Computed values

| Formula | Space group | Case | Theory | Remark | Depth of the valence band edge below the water oxidation level at pH 7 with the HSE06 hybrid functional [eV] |
|---|---|---|---|---|---|
| Li2 S2 Si1 Te1 (100) surface | Cmc21, orthorhombic | against: water | band alignment (HSE06, as a correction to r²SCAN+rVV10) | about 0.6 eV more on a face of like energy | 0.73 |